Simulation summary

| compound | symmetry | theory | remark | top zone-centre optical mode [1/cm] |
|---|---|---|---|---|
| BrFr$_6$ISe$_2$ | P$\bar{6}$m2, No. 187 | PET-MAD-S 1.6 (machine-learned potential) | without LO-TO splitting | 155 |
| Al$_3$As$_2$Sb | Imm2, No. 44 | MACE-MPA-0+D3(BJ) (machine-learned potential) | without LO-TO splitting | 343 |